{"formula": "ZrTi3Si8", "sg": "Amm2", "case": "neutral Zr-on-Ti antisite (site 1 of 2), 36-atom cell, from the pure elements", "xc": "DFT-PBE", "E_form [eV]": -0.22}
{"formula": "rosiaite-type SrSb2O6", "case": "neutral strontium interstitial, 27-atom cell, from the pure elements", "xc": "MACE-MPA-0+D3(BJ) (machine-learned potential)", "E_form [eV]": -0.43}
{"formula": "Mo2SSe3", "sg": "No. 156", "case": "neutral antisite sulfur on the selenium sublattice (site 1 of 3), 24-atom cell, from the pure elements", "xc": "DFT-PBEsol", "remark": "doubtful: it includes the strain energy of another functional's geometry", "E_form [eV]": -0.61}
{"formula": "MoSe2", "case": "neutral antisite selenium on the molybdenum sublattice in a sheet, 36-atom cell, Se-rich", "xc": "DFT (LDA)", "remark": "doubtful: it includes the strain energy of another functional's geometry", "E_form [eV]": 3.42}